Computed values

When interfacial O in the Rh(111)/Si3N4(0001) coincidence interface (beta polymorph of Si3N4) (solute substitution for Rh at a distance of 0.3 Å from the interface plane, one solute per 1.56 nm², 25:3 surface-cell coincidence, 30° rotation, strain on Si3N4 2% and 2%) is calculated with DFT (r2SCAN) (remark: not checked against measurements; an idealized interface, with no sites tried inside the Si3N4; the solute relaxes over 1 Å off that site), the segregation energy relative to an interstitial site in bulk Rh (negative = favorable segregation) is -2.30 eV.